{"formula": "FeRu(112) surface", "sg": "Pm-3m", "xc": "r2SCAN", "workfunction [eV]": 4.35}
{"formula": "Ca3Pd2Ga9", "sg": "Immm", "case": "(012) surface", "xc": "r2SCAN", "workfunction [eV]": 3.62}